Simulation summary

Q: What does HSE06 on r2SCAN geometries give for a Zn atom (bonded to 4 O; 3.53 Å from the defect) at an O vacancy (charge +2; the missing O was bonded to 1 In, 1 Ga and 1 Zn; nearest metals Zn at 2.4 Å, In at 2.5 Å, Ga at 2.7 Å, Zn at 3.0 Å and In at 3.2 Å) in a-InGaZnO4 at a low density of 5.53 g/cm³ (remark: such values missed their lab check; a learned potential made the glass)?
A: The ⁶⁷Zn quadrupolar coupling constant C_Q is 29.1 MHz.